Na4Ti5O12 (P-3) was studied in r2SCAN, where its highest vibration at Γ, without the longitudinal shift equals 911 cm⁻¹, its strongest Raman line between 120 and 400 cm⁻¹ equals 305 cm⁻¹, its scattering efficiency of the strongest Raman line between 120 and 400 cm⁻¹ equals 208.4 10⁻⁹ per cm and steradian, its scattering efficiency of all the Raman lines between 120 and 400 cm⁻¹, longitudinal ones aside equals 999.1 10⁻⁹ per cm and steradian and its share of the strongest Raman line between 120 and 400 cm⁻¹ in the spectrum's area equals 10 %.